Calculated properties

compound & system & theory & remark & zero-point correction to the activation energy of permeation (from F2 gas) [eV] \\
\hline
single F atom inserted into amorphous Ta$_{50}$Si$_{20}$N$_{30}$ & mean of the model structures & r²SCAN & not checked against measurements; a learned potential made the glass & 0.01 \\